Calculations on Gd3Au3Sb4 [I-43d] with r²SCAN+rVV10 yield a shear modulus of 45.2 GPa, a modulus of elasticity in tension of 116 GPa, a transverse contraction ratio of 0.28, a mass density of 10.6 g/cm^3, an incompressibility K of 89.0 GPa and a Ranganathan–Ostoja-Starzewski anisotropy index of 0.02. With r²SCAN+rVV10, we obtain for RbK2Ag3Bi2 [R-3m] a stiffness coefficient c11 of 38.8 GPa, a stiffness coefficient c12 of 14.8 GPa, a stiffness coefficient c13 of 13.6 GPa, a stiffness coefficient c33 of 37.5 GPa, a stiffness coefficient c44 of 14.4 GPa and a stiffness coefficient c14 of -4.9 GPa. With r²SCAN, we obtain for LiAgSnCl6 [P-31c] a Bader volume averaged over Li sites of 3.6 Å³, a Bader volume averaged over Ag sites of 19.9 Å³, a Bader volume averaged over Sn sites of 12.6 Å³ and a Bader volume averaged over Cl sites of 29.2 Å³. Calculations on Zr4InC2 [R-3m] with r²SCAN yield a Bader volume averaged over Zr sites of 16.7 Å³, a Bader volume averaged over In sites of 29.3 Å³ and a Bader volume averaged over C sites of 14.8 Å³. With r²SCAN+rVV10, we obtain for Cu3PdBr8 [C2/m] an energy separation to the next valence band of the same spin of 0.03 eV. Calculations on Cs3K2AuBi2 [R-3m] with r²SCAN+rVV10 yield an in-plane (ab) electron effective mass of 0.23 m_0 and an effective mass of electrons along the crystallographic c axis of 0.15 m_0. Calculations on CoFe2Br8 [C2/m] with r²SCAN+U+rVV10 shifted to the HSE06 gap yield a direct absorption edge (α = 1 μm⁻¹) of 2.89 eV, a calculated absorption edge offset above Eg of 0.08 eV, a direct absorption edge (α = 10 μm⁻¹) of 3.04 eV, a direct absorption coefficient at 589 nm of 0.00 per μm and an ideal solar cell efficiency for a 0.5 μm thick absorber with direct absorption only of 5.9 %. With r²SCAN, we obtain for Ti3Mo3Sb2 [R32] a magnitude of CQ(Mo) of 2.51 MHz, a highest NQR transition frequency for Mo of 0.735 MHz, an antimony electric field gradient (Vzz) of 1.45 ×10²¹ V/m², an EFG asymmetry parameter η at the Sb site of 0.00, a magnitude of CQ(Sb) of 19.0 MHz and a highest NQR transition frequency for Sb of 5.71 MHz. With r²SCAN, we obtain for lanthanum fluoride molybdate [C2/m] a hole eff. mass (2° from [101]) of 12 m_0 and a hole eff. mass (17° from [10−1]) of 24 m_0. Calculations on MgTa3Ru4 [I4/mmm] with r²SCAN yield a volume-normalized absorption cross section of a small nanosphere in water (400–700 nm) of 7.4 μm²/μm³ and a volume-normalized absorption cross section of a small nanosphere in water (700–1350 nm) of 3.5 μm²/μm³. With r²SCAN+rVV10, we obtain for K2SiAs2 [Ibam] a stiffness coefficient c11 of 41.9 GPa, a stiffness coefficient c12 of 16.0 GPa, a stiffness coefficient c13 of 10.7 GPa, a stiffness coefficient c22 of 50.5 GPa, a stiffness coefficient c23 of 5.2 GPa and a stiffness coefficient c33 of 78.4 GPa. Calculations on K2PdH4 [I4/mmm] with r²SCAN yield a cell volume per atom of 18.5 Å³/atom.